Computed values

Task: estimate the r2SCAN+rVV10 result for Ti2TeSe6 in C2/m (at 300 K).
Answer: third-order anharmonic force in classically sampled thermal configurations as a percent of the harmonic force 19, percent of heat-carrying phonon scattering due to four-phonon processes 9 and percent of lattice heat conduction due to interband phonon tunneling 9

Task: estimate the r2SCAN+rVV10 result for Sr8N4S in F-43m (at 300 K).
Answer: third-order anharmonic force in classically sampled thermal configurations as a percent of the harmonic force 21, percent of heat-carrying phonon scattering due to four-phonon processes 5 and percent of lattice heat conduction due to interband phonon tunneling 13

Task: estimate the r2SCAN result for La2PdO4 in P4/ncc (at 600 K).
Answer: third-order anharmonic force in classically sampled thermal configurations as a percent of the harmonic force 25, percent of heat-carrying phonon scattering due to four-phonon processes 7 and percent of lattice heat conduction due to interband phonon tunneling 13

Q: What does r2SCAN+U give for Ba2NiIrO6 in Fm-3m (at 600 K)?
A: The third-order anharmonic force in classically sampled thermal configurations as a percent of the harmonic force is 23, the percent of heat-carrying phonon scattering due to four-phonon processes is 11 and the percent of lattice heat conduction due to interband phonon tunneling is 9.

Task: estimate the r2SCAN result for Er2Si2O7 in C2/m (at 600 K).
Answer: third-order anharmonic force in classically sampled thermal configurations as a percent of the harmonic force 19, percent of heat-carrying phonon scattering due to four-phonon processes 20 and percent of lattice heat conduction due to interband phonon tunneling 11

Q: What does r2SCAN give for CsK2AuO2 in Pnma (at 300 K)?
A: The third-order anharmonic force in classically sampled thermal configurations as a percent of the harmonic force is 27, the percent of heat-carrying phonon scattering due to four-phonon processes is 12 and the percent of lattice heat conduction due to interband phonon tunneling is 25.

Task: estimate the r2SCAN result for double perovskite Sr2EuRuO6 (at 300 K).
Answer: third-order anharmonic force in classically sampled thermal configurations as a percent of the harmonic force 16, percent of heat-carrying phonon scattering due to four-phonon processes 7 and percent of lattice heat conduction due to interband phonon tunneling 13

Q: What does r2SCAN give for Ca2MgPtO6 in P2_1/c (at 300 K)?
A: The third-order anharmonic force in classically sampled thermal configurations as a percent of the harmonic force is 16, the percent of heat-carrying phonon scattering due to four-phonon processes is 6 and the percent of lattice heat conduction due to interband phonon tunneling is 7.

Q: What does r2SCAN+rVV10 give for P2S3 in Pmn21 (at 600 K)?
A: The third-order anharmonic force in classically sampled thermal configurations as a percent of the harmonic force is 22, the percent of heat-carrying phonon scattering due to four-phonon processes is 15 and the percent of lattice heat conduction due to interband phonon tunneling is 11.

Q: What does r2SCAN give for Ba2SrY2Cu2PtO10 in C2/m (at 600 K)?
A: The third-order anharmonic force in classically sampled thermal configurations as a percent of the harmonic force is 22, the percent of heat-carrying phonon scattering due to four-phonon processes is 13 and the percent of lattice heat conduction due to interband phonon tunneling is 26.

Q: What does r2SCAN+U give for Co3O4 in Fd-3m (at 300 K)?
A: The third-order anharmonic force in classically sampled thermal configurations as a percent of the harmonic force is 14, the percent of heat-carrying phonon scattering due to four-phonon processes is 3 and the percent of lattice heat conduction due to interband phonon tunneling is 1.

Q: What does r2SCAN give for ThPtSn in F-43m (at 600 K)?
A: The third-order anharmonic force in classically sampled thermal configurations as a percent of the harmonic force is 20, the percent of heat-carrying phonon scattering due to four-phonon processes is 18 and the percent of lattice heat conduction due to interband phonon tunneling is 6.

Task: estimate the r2SCAN result for Th2PON in P3m1 (at 600 K).
Answer: third-order anharmonic force in classically sampled thermal configurations as a percent of the harmonic force 17, percent of heat-carrying phonon scattering due to four-phonon processes 8 and percent of lattice heat conduction due to interband phonon tunneling 2

Q: What does r2SCAN+rVV10 give for RbGd2CuSe4 in Cmcm (at 600 K)?
A: The third-order anharmonic force in classically sampled thermal configurations as a percent of the harmonic force is 30, the percent of heat-carrying phonon scattering due to four-phonon processes is 20 and the percent of lattice heat conduction due to interband phonon tunneling is 17.

Task: estimate the r2SCAN result for LaCuO3 in Pbcm (at 600 K).
Answer: third-order anharmonic force in classically sampled thermal configurations as a percent of the harmonic force 22, percent of heat-carrying phonon scattering due to four-phonon processes 7 and percent of lattice heat conduction due to interband phonon tunneling 9

Task: estimate the r2SCAN result for Sr2TbRuO6 in P21/c (at 600 K).
Answer: third-order anharmonic force in classically sampled thermal configurations as a percent of the harmonic force 21, percent of heat-carrying phonon scattering due to four-phonon processes 17 and percent of lattice heat conduction due to interband phonon tunneling 31

Task: estimate the r2SCAN result for reidite (ZrSiO4) (at 600 K).
Answer: third-order anharmonic force in classically sampled thermal configurations as a percent of the harmonic force 16, percent of heat-carrying phonon scattering due to four-phonon processes 5 and percent of lattice heat conduction due to interband phonon tunneling 8

Q: What does r2SCAN give for CaAl2S4 in Cccm (at 600 K)?
A: The third-order anharmonic force in classically sampled thermal configurations as a percent of the harmonic force is 22, the percent of heat-carrying phonon scattering due to four-phonon processes is 21 and the percent of lattice heat conduction due to interband phonon tunneling is 18.

Q: What does r2SCAN+rVV10 give for Tl2PtCl6 in Fm-3m (at 300 K)?
A: The third-order anharmonic force in classically sampled thermal configurations as a percent of the harmonic force is 17, the percent of heat-carrying phonon scattering due to four-phonon processes is 34 and the percent of lattice heat conduction due to interband phonon tunneling is 19.

Task: estimate the r2SCAN result for CuGaAlO4 in P4_122 (at 300 K).
Answer: third-order anharmonic force in classically sampled thermal configurations as a percent of the harmonic force 15, percent of heat-carrying phonon scattering due to four-phonon processes 4 and percent of lattice heat conduction due to interband phonon tunneling 4

Q: What does r2SCAN give for Cu2(AsO4)Cl in P2_1/m (at 600 K)?
A: The third-order anharmonic force in classically sampled thermal configurations as a percent of the harmonic force is 25, the percent of heat-carrying phonon scattering due to four-phonon processes is 23 and the percent of lattice heat conduction due to interband phonon tunneling is 30.

Q: What does r2SCAN+U give for MgMnO(PO4) in Cc (at 600 K)?
A: The third-order anharmonic force in classically sampled thermal configurations as a percent of the harmonic force is 19, the percent of heat-carrying phonon scattering due to four-phonon processes is 18 and the percent of lattice heat conduction due to interband phonon tunneling is 35.

Task: estimate the r2SCAN result for BiAu3O6 in C2/m (at 600 K).
Answer: third-order anharmonic force in classically sampled thermal configurations as a percent of the harmonic force 21, percent of heat-carrying phonon scattering due to four-phonon processes 19 and percent of lattice heat conduction due to interband phonon tunneling 22

Task: estimate the r2SCAN+rVV10 result for Ba4Te3Se in Pmmm (at 300 K).
Answer: third-order anharmonic force in classically sampled thermal configurations as a percent of the harmonic force 20, percent of heat-carrying phonon scattering due to four-phonon processes 17 and percent of lattice heat conduction due to interband phonon tunneling 4